Relaxed structures from a DFT study of Be on Al's site next to Zn on Al's site in AlN (P63mc)

They can include metastable forms and reference structures, such as a clean host or a free molecule. Learned potentials proposed many of the starting structures, and made any amorphous part.

A periodic cell (Al148BeN150Zn), relaxed in r2SCAN:
300
Lattice="15.5355 0 0 -7.7677 13.4541 0 0 0 14.9367" pbc="T T T"
Al -0.001 1.794 0.001
Al 3.106 1.794 0.001
Al 6.213 1.792 0.001
Al 9.32 1.791 0.001
Al 12.428 1.793 0.001
Al -1.555 4.485 0
Al 1.552 4.485 0.001
Al 4.658 4.484 -0.001
Al 7.766 4.478 0.006
Al 10.874 4.478 0.001
Al -3.102 7.18 0.001
Al 0 7.176 0.001
Al 3.103 7.177 0.001
Al 6.206 7.179 0.006
Al -4.655 9.87 0.001
Al -1.553 9.868 0.001
Al 1.552 9.867 0.002
Al 4.657 9.868 0.001
Al 7.761 9.871 0.001
Al -6.215 12.558 0
Al -3.108 12.558 0.001
Al -0.001 12.557 0.002
Al 3.106 12.557 0.001
Al 6.213 12.559 0.001
N -0.001 1.794 1.901
N 3.106 1.794 1.901
N 6.213 1.794 1.9
N 9.32 1.794 1.9
N 12.428 1.795 1.9
N -1.555 4.485 1.899
N 1.552 4.485 1.901
N 4.66 4.485 1.899
N 7.766 4.485 1.903
N 10.873 4.485 1.898
N -3.108 7.176 1.899
N -0.001 7.176 1.9
N 3.106 7.176 1.9
N 6.213 7.175 1.903
N 9.318 7.175 1.897
N -4.662 9.866 1.899
N -1.555 9.866 1.901
N 1.553 9.866 1.901
N 4.659 9.866 1.9
N 7.766 9.867 1.898
N -6.216 12.557 1.899
N -3.108 12.557 1.9
N -0.001 12.558 1.901
N 3.106 12.557 1.9
N 6.214 12.558 1.9
Al 1.552 0.897 2.491
Al 4.659 0.897 2.492
Al 7.766 0.897 2.493
Al 10.874 0.897 2.491
Al 13.981 0.897 2.492
Al -0.001 3.588 2.491
Al 3.105 3.588 2.492
Al 6.211 3.587 2.492
Al 9.321 3.587 2.492
Al 12.428 3.588 2.492
Al -1.554 6.278 2.491
Al 1.552 6.279 2.492
Al 4.657 6.278 2.492
Al 7.766 6.279 2.5
Al 10.874 6.279 2.489
Al -3.108 8.97 2.493
Al -0.001 8.969 2.492
Al 3.106 8.969 2.493
Al 6.212 8.971 2.492
Al 9.32 8.97 2.489
Al -4.662 11.661 2.491
Al -1.555 11.661 2.492
Al 1.553 11.661 2.491
Al 4.66 11.661 2.491
Al 7.767 11.662 2.492
N 1.552 0.897 4.39
N 4.658 0.896 4.39
N 7.766 0.898 4.392
N 10.875 0.897 4.389
N 13.981 0.897 4.391
N -0.002 3.588 4.39
N 3.105 3.587 4.391
N 6.209 3.586 4.389
N 9.324 3.587 4.389
N 12.428 3.588 4.391
N -1.554 6.278 4.389
N 1.551 6.278 4.39
N 4.656 6.277 4.389
N 7.766 6.279 4.403
N 10.877 6.277 4.384
N -3.11 8.969 4.392
N -0.001 8.969 4.391
N 3.106 8.969 4.392
N 6.214 8.974 4.389
N 9.32 8.974 4.384
N -4.662 11.661 4.389
N -1.555 11.661 4.391
N 1.553 11.661 4.391
N 4.66 11.662 4.389
N 7.767 11.661 4.391
Al -0.001 1.794 4.981
Al 3.105 1.794 4.981
Al 6.211 1.793 4.985
Al 9.322 1.792 4.984
Al 12.428 1.795 4.982
Al -1.555 4.485 4.982
Al 1.552 4.485 4.981
Al 4.659 4.485 4.984
Al 7.767 4.476 4.989
Al 10.874 4.487 4.984
Al -3.108 7.174 4.985
Al -0.002 7.175 4.982
Al 3.104 7.175 4.985
Al 6.205 7.18 4.989
Al 9.328 7.18 4.983
Al -4.663 9.868 4.985
Al -1.555 9.867 4.982
Al 1.552 9.867 4.982
Al 4.659 9.869 4.984
Al 7.768 9.866 4.984
Al -6.215 12.557 4.982
Al -3.109 12.557 4.982
Al -0.001 12.557 4.982
Al 3.107 12.558 4.981
Al 6.214 12.558 4.982
N -0.001 1.794 6.881
N 3.104 1.793 6.882
N 6.203 1.78 6.884
N 9.33 1.778 6.881
N 12.43 1.795 6.883
N 7.768 4.379 6.872
N -1.553 4.485 6.882
N 1.55 4.484 6.882
N 4.656 4.483 6.884
N 10.877 4.487 6.884
N -3.092 7.175 6.883
N -0.003 7.175 6.882
N 3.089 7.175 6.884
N 6.122 7.23 6.872
N 9.415 7.231 6.864
N -4.654 9.881 6.883
N -1.553 9.868 6.88
N 1.551 9.868 6.881
N 4.651 9.883 6.881
N 7.77 9.869 6.884
N -6.215 12.559 6.882
N -3.109 12.556 6.882
N -0.001 12.556 6.881
N 3.106 12.558 6.88
N 6.215 12.559 6.883
Zn 7.771 6.281 7.384
Al 1.551 0.897 7.47
Al 4.655 0.892 7.471
Al 7.767 0.897 7.468
Al 10.878 0.893 7.471
Al 13.982 0.898 7.471
Al -0.002 3.587 7.47
Al 3.104 3.587 7.47
Al 6.208 3.576 7.471
Al 9.328 3.574 7.47
Al 12.428 3.59 7.473
Al -1.552 6.279 7.474
Al 1.546 6.278 7.471
Al 4.647 6.281 7.471
Al 10.886 6.283 7.479
Al -3.107 8.97 7.469
Al -0.001 8.97 7.469
Al 3.106 8.971 7.468
Al 6.205 8.984 7.47
Al 9.33 8.978 7.479
Al -4.661 11.663 7.474
Al -1.555 11.66 7.469
Al 1.553 11.661 7.469
Al 4.658 11.667 7.471
Al 7.769 11.66 7.473
N 1.552 0.895 9.371
N 4.658 0.895 9.372
N 7.768 0.898 9.37
N 10.877 0.896 9.371
N 13.981 0.897 9.371
N -0.004 3.589 9.371
N 3.107 3.589 9.372
N 6.22 3.596 9.376
N 9.328 3.579 9.371
N 12.417 3.601 9.373
N -1.568 6.282 9.375
N 1.55 6.278 9.372
N 4.67 6.281 9.376
N 10.818 6.319 9.386
N 9.327 8.901 9.386
N -3.104 8.972 9.369
N -0.001 8.97 9.37
N 3.107 8.971 9.37
N 6.209 8.981 9.371
N -4.665 11.647 9.375
N 7.772 11.645 9.373
N -1.554 11.661 9.37
N 1.553 11.661 9.37
N 4.66 11.664 9.371
N 7.862 6.334 9.548
Be 9.368 7.203 9.577
Al -0.002 1.794 9.959
Al 3.105 1.793 9.959
Al 6.214 1.793 9.956
Al 9.325 1.79 9.958
Al 12.425 1.801 9.957
Al -1.56 4.489 9.958
Al 1.551 4.485 9.959
Al 4.663 4.487 9.958
Al 7.791 4.473 9.951
Al 10.854 4.519 9.951
Al -3.14 7.182 9.952
Al -0.008 7.177 9.958
Al 3.106 7.177 9.956
Al 6.214 7.203 9.951
Al -4.673 9.836 9.952
Al 7.786 9.833 9.951
Al -1.555 9.866 9.957
Al 1.552 9.867 9.957
Al 4.658 9.873 9.958
Al -6.215 12.551 9.958
Al -3.111 12.551 9.958
Al -0.001 12.557 9.957
Al 3.107 12.558 9.959
Al 6.218 12.553 9.957
N -0.001 1.794 11.859
N 3.106 1.794 11.859
N 6.213 1.791 11.857
N 9.321 1.793 11.86
N 12.428 1.793 11.858
N -1.554 4.485 11.86
N 1.552 4.485 11.859
N 4.658 4.484 11.86
N 7.764 4.478 11.858
N 10.877 4.48 11.856
N -3.102 7.177 11.857
N 0 7.177 11.858
N 3.103 7.177 11.857
N 6.205 7.177 11.858
N -4.657 9.871 11.857
N -1.554 9.867 11.859
N 1.552 9.867 11.858
N 4.659 9.868 11.86
N 7.764 9.871 11.856
N -6.215 12.558 11.86
N -3.106 12.558 11.858
N -0.001 12.557 11.858
N 3.105 12.557 11.86
N 6.212 12.559 11.858
N 9.315 7.173 12.073
Al 1.552 0.897 12.448
Al 4.659 0.896 12.446
Al 7.767 0.895 12.447
Al 10.875 0.896 12.448
Al 13.981 0.897 12.446
Al -0.001 3.588 12.448
Al 3.103 3.586 12.448
Al 6.205 3.579 12.445
Al 9.326 3.584 12.447
Al 12.431 3.583 12.443
Al -1.549 6.28 12.444
Al 1.551 6.279 12.446
Al 4.647 6.276 12.445
Al 10.918 6.254 12.445
Al -3.106 8.971 12.446
Al -0.001 8.971 12.447
Al 3.104 8.971 12.447
Al 6.213 8.977 12.447
Al 9.321 9.02 12.445
Al -4.658 11.665 12.444
Al -1.553 11.66 12.447
Al 1.552 11.66 12.448
Al 4.659 11.662 12.448
Al 7.764 11.667 12.443
Al 7.722 6.253 12.451
N 1.552 0.897 14.348
N 4.659 0.897 14.347
N 7.766 0.897 14.347
N 10.874 0.897 14.348
N 13.981 0.897 14.347
N -0.001 3.588 14.348
N 3.106 3.588 14.348
N 6.213 3.587 14.345
N 9.319 3.587 14.346
N 12.427 3.587 14.345
N -1.554 6.279 14.346
N 1.552 6.279 14.347
N 4.659 6.28 14.345
N -3.107 8.971 14.346
N -0.001 8.97 14.348
N 3.105 8.97 14.347
N 6.212 8.969 14.346
N -4.661 11.661 14.346
N -1.554 11.661 14.348
N 1.552 11.66 14.348
N 4.66 11.661 14.348
N 7.766 11.661 14.345
N 7.76 6.275 14.352
N 10.876 6.277 14.35
N 9.32 8.973 14.35
Al 9.318 7.175 14.934

A periodic cell (Al148BeN150Zn, charge -1, net moment 1 μB), relaxed in r2SCAN:
300
Lattice="15.5355 0 0 -7.7677 13.4541 0 0 0 14.9367" pbc="T T T"
Al -0.01 1.794 0.006
Al 3.106 1.796 0.003
Al 6.222 1.794 0.006
Al 9.341 1.795 0.044
Al 12.406 1.795 0.044
Al -1.558 4.483 0.007
Al 1.551 4.484 0.003
Al 4.661 4.484 0.003
Al 7.77 4.483 0.007
Al 10.873 4.481 0.003
Al -3.109 7.174 0.001
Al -0.004 7.171 0.004
Al 3.106 7.177 0.003
Al 6.216 7.171 0.004
Al 9.32 7.174 0.001
Al -4.662 9.868 0.001
Al -1.553 9.87 0
Al 1.547 9.866 0.005
Al 4.665 9.866 0.005
Al 7.765 9.87 0
Al -6.212 12.561 0.003
Al -3.112 12.561 0.003
Al -0.009 12.56 0.005
Al 6.221 12.56 0.005
N -0.011 1.792 1.905
N 3.106 1.795 1.904
N 6.222 1.792 1.905
N 9.367 1.777 1.929
N 12.38 1.777 1.929
N -1.561 4.482 1.906
N 1.551 4.484 1.903
N 4.66 4.484 1.903
N 7.772 4.482 1.906
N 10.873 4.493 1.901
N -3.108 7.178 1.902
N -0.002 7.175 1.905
N 3.106 7.178 1.904
N 6.214 7.175 1.905
N 9.32 7.178 1.902
N -4.662 9.868 1.902
N -1.556 9.868 1.902
N 1.553 9.875 1.908
N 4.658 9.875 1.908
N 7.767 9.868 1.902
N -6.212 12.56 1.903
N -3.112 12.56 1.903
N -0.014 12.56 1.904
N 6.225 12.56 1.904
N 3.106 12.653 2.102
Al 1.545 0.9 2.49
Al 4.667 0.9 2.49
Al 7.811 0.904 2.485
Al 13.936 0.904 2.485
Be 10.873 0.955 2.49
Al -0.009 3.585 2.489
Al 3.106 3.588 2.491
Al 6.221 3.585 2.489
Al 9.338 3.558 2.485
Al 12.409 3.558 2.485
Al -1.559 6.273 2.491
Al 1.552 6.279 2.491
Al 4.66 6.279 2.491
Al 7.77 6.273 2.491
Al 10.873 6.275 2.489
Al -3.108 8.97 2.49
Al 0 8.973 2.49
Al 3.106 8.978 2.492
Al 6.212 8.973 2.49
Al 9.319 8.97 2.49
Al -4.662 11.663 2.492
Al -1.557 11.665 2.49
Al 1.536 11.679 2.493
Al 4.676 11.679 2.493
Al 7.769 11.665 2.49
N 1.553 0.898 4.391
N 4.658 0.898 4.391
N 7.761 0.894 4.39
N 10.873 0.89 4.355
N 13.986 0.894 4.39
N -0.001 3.589 4.391
N 3.106 3.589 4.392
N 6.212 3.589 4.391
N 9.321 3.593 4.39
N 12.426 3.593 4.39
N -1.555 6.28 4.392
N 1.552 6.278 4.392
N 4.659 6.278 4.392
N 7.767 6.28 4.392
N 10.873 6.282 4.391
N -3.109 8.97 4.391
N -0.003 8.968 4.392
N 3.106 8.968 4.393
N 6.214 8.968 4.392
N 9.32 8.97 4.391
N -4.662 11.66 4.393
N -1.559 11.659 4.392
N 1.544 11.654 4.396
N 4.668 11.654 4.396
N 7.77 11.659 4.392
Al 9.335 1.783 4.935
Al 12.412 1.783 4.935
Al 3.106 12.575 4.941
Al -0.005 1.793 4.974
Al 3.106 1.794 4.978
Al 6.217 1.793 4.974
Al -1.559 4.482 4.974
Al 1.551 4.484 4.979
Al 4.661 4.484 4.979
Al 7.771 4.482 4.974
Al 10.873 4.483 4.973
Al -3.109 7.175 4.979
Al -0.003 7.175 4.979
Al 3.106 7.175 4.979
Al 6.214 7.175 4.979
Al 9.321 7.175 4.979
Al -4.662 9.867 4.98
Al -1.555 9.867 4.979
Al 1.552 9.865 4.978
Al 4.66 9.865 4.978
Al 7.767 9.867 4.979
Al -6.215 12.559 4.979
Al -3.109 12.559 4.979
Al -0.004 12.561 4.976
Al 6.215 12.561 4.976
N 0 1.795 6.876
N 3.106 1.795 6.88
N 6.211 1.795 6.876
N 9.322 1.793 6.859
N 12.425 1.793 6.859
N -1.554 4.486 6.877
N 1.553 4.485 6.88
N 4.659 4.485 6.88
N 7.765 4.486 6.877
N 10.873 4.488 6.875
N -3.109 7.177 6.88
N -0.001 7.175 6.88
N 3.106 7.175 6.88
N 6.213 7.175 6.88
N 9.32 7.177 6.88
N -4.662 9.867 6.881
N -1.556 9.866 6.88
N 1.552 9.864 6.879
N 4.66 9.864 6.879
N 7.767 9.866 6.88
N -6.215 12.558 6.88
N -3.109 12.558 6.88
N -0.003 12.555 6.877
N 3.106 12.555 6.862
N 6.215 12.555 6.877
Al 10.873 0.895 7.447
Al 1.551 0.898 7.468
Al 4.661 0.898 7.468
Al 7.771 0.899 7.454
Al 13.976 0.899 7.454
Al -0.003 3.587 7.466
Al 3.106 3.588 7.469
Al 6.214 3.587 7.466
Al 9.322 3.583 7.454
Al 12.425 3.583 7.454
Al -1.555 6.277 7.468
Al 1.552 6.279 7.469
Al 4.66 6.279 7.469
Al 7.767 6.277 7.468
Al 10.873 6.277 7.468
Al -3.108 8.969 7.47
Al -0.001 8.97 7.469
Al 3.106 8.97 7.468
Al 6.213 8.97 7.469
Al 9.32 8.969 7.47
Al -4.662 11.661 7.469
Al -1.554 11.661 7.468
Al 1.556 11.663 7.459
Al 4.655 11.663 7.459
Al 7.765 11.661 7.468
N 1.552 0.898 9.368
N 4.659 0.898 9.368
N 7.766 0.898 9.356
N 10.873 0.896 9.354
N 13.981 0.898 9.356
N -0.001 3.588 9.367
N 3.106 3.588 9.37
N 6.213 3.588 9.367
N 9.32 3.588 9.357
N 12.427 3.588 9.357
N -1.555 6.279 9.368
N 1.552 6.279 9.37
N 4.659 6.279 9.37
N 7.766 6.279 9.368
N 10.873 6.279 9.369
N -3.108 8.97 9.37
N -0.002 8.97 9.369
N 3.106 8.969 9.367
N 6.213 8.97 9.369
N 9.32 8.97 9.37
N -4.662 11.661 9.369
N -1.555 11.66 9.368
N 1.553 11.661 9.362
N 4.658 11.661 9.362
N 7.767 11.66 9.368
Al 9.321 1.794 9.947
Al 12.426 1.794 9.947
Al -0.005 1.793 9.957
Al 3.106 1.794 9.96
Al 6.217 1.793 9.957
Al -1.558 4.483 9.956
Al 1.551 4.484 9.959
Al 4.661 4.484 9.959
Al 7.77 4.483 9.956
Al 10.873 4.481 9.955
Al -3.109 7.175 9.959
Al -0.002 7.176 9.96
Al 3.106 7.177 9.96
Al 6.213 7.176 9.96
Al 9.32 7.175 9.959
Al -4.662 9.867 9.96
Al -1.554 9.868 9.961
Al 1.553 9.87 9.958
Al 4.659 9.87 9.958
Al 7.765 9.868 9.961
Al -6.217 12.558 9.959
Al -3.107 12.558 9.959
Al 0.001 12.56 9.955
Al 3.106 12.56 9.96
Al 6.21 12.56 9.955
N 9.315 1.798 11.839
N 12.432 1.798 11.839
N -0.003 1.794 11.858
N 3.106 1.795 11.859
N 6.214 1.794 11.858
N -1.556 4.485 11.856
N 1.552 4.485 11.859
N 4.66 4.485 11.859
N 7.767 4.485 11.856
N 10.873 4.483 11.856
N -3.108 7.176 11.859
N -0.002 7.175 11.859
N 3.106 7.176 11.86
N 6.213 7.175 11.859
N 9.32 7.176 11.859
N -4.662 9.867 11.86
N -1.554 9.868 11.861
N 1.552 9.865 11.854
N 4.659 9.865 11.854
N 7.766 9.868 11.861
N -6.215 12.559 11.857
N -3.109 12.559 11.858
N -0.003 12.562 11.852
N 3.106 12.559 11.86
N 6.215 12.562 11.852
Al 10.873 0.91 12.448
Al 3.106 3.588 12.45
Al 10.873 6.275 12.449
Al -4.662 11.663 12.45
Al 1.549 0.899 12.45
Al 4.662 0.899 12.45
Al 7.775 0.901 12.455
Al 13.972 0.901 12.455
Al -0.004 3.587 12.45
Al 6.216 3.587 12.45
Al 9.321 3.582 12.457
Al 12.426 3.582 12.457
Al -1.555 6.276 12.45
Al 1.552 6.279 12.45
Al 4.66 6.279 12.45
Al 7.767 6.276 12.45
Al -3.108 8.97 12.451
Al 0.001 8.97 12.454
Al 3.106 8.973 12.452
Al 6.211 8.97 12.454
Al 9.319 8.97 12.451
Al -1.553 11.665 12.452
Al 1.55 11.662 12.462
Al 4.662 11.662 12.462
Al 7.764 11.665 12.452
N 10.873 1.012 14.307
N 0 3.59 14.349
N 3.106 3.589 14.349
N 6.212 3.59 14.349
N -1.555 6.278 14.35
N 7.766 6.278 14.35
N 10.873 6.281 14.347
N -3.109 8.97 14.35
N 9.321 8.97 14.35
N 1.465 11.613 14.34
N 4.746 11.613 14.34
N -4.662 11.662 14.349
N -1.572 11.663 14.349
N 7.783 11.663 14.349
N 1.552 0.901 14.35
N 4.66 0.901 14.35
N 7.771 0.903 14.353
N 13.976 0.903 14.353
N 9.312 3.598 14.352
N 12.434 3.598 14.352
N 1.553 6.277 14.35
N 4.659 6.277 14.35
N -0.008 8.956 14.352
N 3.106 8.967 14.352
N 6.219 8.956 14.352
Zn 3.106 12.594 14.895

A periodic cell (Al148BeN150Zn, charge -2), relaxed in r2SCAN:
300
Lattice="15.5355 0 0 -7.7677 13.4541 0 0 0 14.9367" pbc="T T T"
Al -0.016 1.789 0.007
Al 3.106 1.794 0.004
Al 6.228 1.789 0.007
Al 9.354 1.778 0.047
Al 12.393 1.778 0.047
Al -1.561 4.479 0.009
Al 1.55 4.483 0.004
Al 4.661 4.483 0.004
Al 7.772 4.479 0.009
Al 10.873 4.473 0.004
Al -3.108 7.173 0.002
Al -0.003 7.173 0.005
Al 3.106 7.183 0.003
Al 6.215 7.173 0.005
Al 9.32 7.173 0.002
Al -4.662 9.868 0.002
Al -1.549 9.871 -0.001
Al 1.55 9.884 0.002
Al 4.662 9.884 0.002
Al 7.761 9.871 -0.001
Al -6.215 12.559 0.004
Al -3.109 12.559 0.004
Al 0.008 12.553 0.002
Al 6.203 12.553 0.002
Zn 3.106 12.592 0.084
N -0.009 1.791 1.906
N 3.106 1.794 1.905
N 6.22 1.791 1.906
N 9.359 1.774 1.929
N 12.388 1.774 1.929
N -1.561 4.482 1.908
N 1.551 4.484 1.905
N 4.66 4.484 1.905
N 7.772 4.482 1.908
N 10.874 4.49 1.902
N -3.109 7.177 1.903
N -0.003 7.176 1.906
N 3.106 7.179 1.904
N 6.214 7.176 1.906
N 9.321 7.177 1.903
N -4.662 9.867 1.903
N -1.557 9.867 1.902
N 1.553 9.878 1.907
N 4.659 9.878 1.907
N 7.768 9.867 1.902
N -6.212 12.558 1.905
N -3.112 12.558 1.905
N -0.01 12.556 1.904
N 6.221 12.556 1.904
N 3.106 12.637 2.089
Al 1.543 0.898 2.49
Al 4.668 0.898 2.49
Al 7.816 0.898 2.484
Be 10.873 0.875 2.54
Al 13.931 0.898 2.484
Al 9.34 3.545 2.485
Al 12.407 3.545 2.485
Al -0.011 3.582 2.489
Al 3.106 3.587 2.491
Al 6.222 3.582 2.489
Al -1.558 6.272 2.491
Al 1.552 6.281 2.49
Al 4.659 6.281 2.49
Al 7.769 6.272 2.491
Al 10.874 6.271 2.489
Al -3.106 8.97 2.489
Al 0.006 8.98 2.487
Al 3.106 8.988 2.486
Al 6.205 8.98 2.487
Al 9.318 8.97 2.489
Al -4.662 11.663 2.491
Al -1.547 11.666 2.488
Al 1.58 11.705 2.495
Al 4.632 11.705 2.495
Al 7.759 11.666 2.488
N 1.554 0.898 4.392
N 4.657 0.898 4.392
N 7.761 0.896 4.394
N 10.873 0.918 4.378
N 13.986 0.896 4.394
N 0 3.59 4.391
N 3.106 3.589 4.392
N 6.211 3.59 4.391
N 9.318 3.598 4.392
N 12.429 3.598 4.392
N -1.555 6.281 4.393
N 1.552 6.278 4.392
N 4.659 6.278 4.392
N 7.766 6.281 4.392
N 10.874 6.283 4.392
N -3.11 8.97 4.391
N -0.005 8.966 4.391
N 3.106 8.969 4.392
N 6.216 8.966 4.391
N 9.321 8.97 4.391
N -4.662 11.66 4.393
N -1.562 11.659 4.392
N 1.531 11.65 4.409
N 4.681 11.65 4.409
N 7.774 11.659 4.392
Al 9.342 1.785 4.941
Al 12.405 1.785 4.941
Al 3.106 12.586 4.9
Al -0.008 1.792 4.972
Al 3.106 1.794 4.978
Al 6.219 1.792 4.972
Al -1.56 4.482 4.973
Al 1.55 4.485 4.978
Al 4.661 4.485 4.978
Al 7.771 4.482 4.973
Al 10.873 4.481 4.971
Al -3.109 7.175 4.978
Al -0.002 7.177 4.977
Al 3.106 7.18 4.976
Al 6.214 7.177 4.977
Al 9.32 7.175 4.978
Al -4.662 9.867 4.979
Al -1.554 9.868 4.976
Al 1.551 9.872 4.975
Al 4.661 9.872 4.975
Al 7.765 9.868 4.976
Al -6.216 12.558 4.978
Al -3.108 12.558 4.978
Al -0.002 12.559 4.975
Al 6.213 12.559 4.975
N 3.106 12.556 6.848
N 0.004 1.797 6.876
N 3.106 1.795 6.88
N 6.208 1.797 6.876
N 9.314 1.799 6.866
N 12.433 1.799 6.866
N -1.552 4.488 6.877
N 1.553 4.486 6.88
N 4.658 4.486 6.88
N 7.763 4.488 6.877
N 10.873 4.49 6.875
N -3.109 7.177 6.881
N -0.002 7.175 6.879
N 3.106 7.173 6.878
N 6.213 7.175 6.879
N 9.32 7.177 6.881
N -4.662 9.867 6.881
N -1.557 9.866 6.878
N 1.551 9.86 6.878
N 4.661 9.86 6.878
N 7.768 9.866 6.878
N -6.213 12.558 6.88
N -3.111 12.558 6.88
N -0.009 12.558 6.878
N 6.22 12.558 6.878
Al 10.873 0.894 7.43
Al 1.56 11.666 7.444
Al 4.652 11.666 7.444
Al 1.551 0.899 7.467
Al 4.661 0.898 7.467
Al 7.77 0.9 7.453
Al 13.977 0.9 7.453
Al -0.003 3.587 7.466
Al 3.106 3.588 7.469
Al 6.214 3.587 7.466
Al 9.321 3.584 7.455
Al 12.426 3.584 7.455
Al -1.555 6.277 7.468
Al 1.552 6.28 7.468
Al 4.659 6.28 7.468
Al 7.766 6.277 7.468
Al 10.873 6.276 7.468
Al -3.107 8.97 7.47
Al 0 8.971 7.466
Al 3.106 8.971 7.463
Al 6.212 8.971 7.466
Al 9.319 8.97 7.469
Al -4.662 11.662 7.469
Al -1.553 11.662 7.466
Al 7.765 11.662 7.466
N 10.873 0.897 9.341
N 1.552 11.66 9.349
N 4.66 11.66 9.349
N 1.553 0.898 9.368
N 4.659 0.898 9.368
N 7.763 0.899 9.353
N 13.984 0.899 9.353
N -0.001 3.589 9.367
N 3.106 3.588 9.37
N 6.213 3.589 9.367
N 9.32 3.592 9.356
N 12.427 3.592 9.357
N -1.555 6.279 9.369
N 1.552 6.279 9.369
N 4.659 6.279 9.369
N 7.766 6.279 9.369
N 10.873 6.279 9.369
N -3.109 8.97 9.37
N -0.004 8.968 9.365
N 3.106 8.967 9.36
N 6.215 8.968 9.365
N 9.32 8.97 9.37
N -4.662 11.661 9.369
N -1.558 11.659 9.365
N 7.769 11.659 9.365
Al 9.322 1.792 9.941
Al 12.425 1.792 9.941
Al 0.003 12.56 9.949
Al 3.106 12.56 9.948
Al 6.208 12.56 9.949
Al -0.007 1.792 9.958
Al 3.106 1.793 9.961
Al 6.218 1.792 9.958
Al -1.559 4.482 9.958
Al 1.55 4.485 9.96
Al 4.661 4.485 9.96
Al 7.771 4.482 9.958
Al 10.873 4.479 9.957
Al -3.108 7.174 9.961
Al -0.002 7.177 9.96
Al 3.106 7.179 9.96
Al 6.213 7.177 9.96
Al 9.32 7.174 9.961
Al -4.662 9.867 9.961
Al -1.553 9.868 9.961
Al 1.554 9.872 9.951
Al 4.658 9.872 9.951
Al 7.764 9.868 9.961
Al -6.218 12.558 9.96
Al -3.106 12.558 9.96
N 9.313 1.797 11.828
N 12.434 1.797 11.828
N 1.553 9.862 11.842
N 4.658 9.862 11.842
N -0.005 12.563 11.84
N 3.106 12.558 11.837
N 6.217 12.563 11.84
N -0.002 1.794 11.857
N 3.106 1.794 11.86
N 6.213 1.794 11.857
N -1.556 4.484 11.857
N 1.552 4.484 11.86
N 4.66 4.484 11.86
N 7.768 4.484 11.857
N 10.873 4.481 11.857
N -3.109 7.175 11.86
N -0.002 7.175 11.859
N 3.106 7.174 11.859
N 6.214 7.175 11.859
N 9.32 7.175 11.86
N -4.662 9.867 11.86
N -1.554 9.867 11.86
N 7.765 9.867 11.86
N -6.215 12.558 11.858
N -3.109 12.558 11.858
Al 3.106 8.978 12.449
Al 1.548 0.898 12.452
Al 4.664 0.898 12.452
Al 7.78 0.897 12.453
Al 10.873 0.901 12.452
Al 13.967 0.897 12.453
Al -0.006 3.585 12.452
Al 3.106 3.588 12.451
Al 6.217 3.585 12.452
Al 9.322 3.573 12.459
Al 12.425 3.573 12.459
Al -1.555 6.275 12.453
Al 1.552 6.28 12.451
Al 4.659 6.28 12.451
Al 7.766 6.275 12.453
Al 10.873 6.272 12.452
Al -3.106 8.97 12.452
Al 0.006 8.974 12.454
Al 6.205 8.974 12.454
Al 9.317 8.97 12.452
Al -4.662 11.663 12.451
Al -1.546 11.666 12.453
Al 1.556 11.665 12.463
Al 4.656 11.665 12.463
Al 7.758 11.666 12.453
N 7.77 0.9 14.349
N 13.977 0.9 14.349
N 10.873 1.01 14.286
N 10.873 6.279 14.349
N 3.106 8.967 14.347
N 1.459 11.609 14.311
N 4.752 11.609 14.311
N -4.662 11.662 14.35
N -1.573 11.663 14.349
N 7.785 11.663 14.348
N 1.552 0.901 14.351
N 4.659 0.901 14.351
N 0 3.588 14.351
N 3.106 3.588 14.35
N 6.211 3.588 14.351
N 9.311 3.595 14.353
N 12.436 3.595 14.353
N -1.554 6.276 14.351
N 1.553 6.276 14.351
N 4.658 6.276 14.351
N 7.766 6.276 14.351
N -3.109 8.969 14.35
N -0.007 8.953 14.351
N 6.219 8.953 14.351
N 9.321 8.969 14.35
